First-principles data

[r2SCAN+rVV10] Sn4Sb2P (#166): minimum swap energy ΔE_swap over pairs of unlike atoms = 0.32 eV
[r2SCAN+rVV10] MgBeSi2P4 (#82): minimum swap energy ΔE_swap over pairs of unlike atoms = -0.25 eV
[r2SCAN+rVV10] Tl2SbSe (#123): minimum swap energy ΔE_swap over pairs of unlike atoms = -0.35 eV
[DFT (r2SCAN)] Fe4Co (I4/mmm): minimum swap energy ΔE_swap over pairs of unlike atoms = 0.09 eV
[r2SCAN+rVV10] In5As3S3 (Cm), elements: metals (remark: another defect is cheaper): minimum swap energy ΔE_swap over pairs of unlike atoms = 2.77 eV
[hybrid DFT (HSE06)] CuCd2GaTe4 (I-42m): minimum swap energy ΔE_swap over pairs of unlike atoms = 0.13 eV
[DFT (r2SCAN)] ScRhAl5 (#123): minimum swap energy ΔE_swap over pairs of unlike atoms = 1.92 eV
[DFT (r2SCAN)] LaFeGe3 (#107): minimum swap energy ΔE_swap over pairs of unlike atoms = 1.40 eV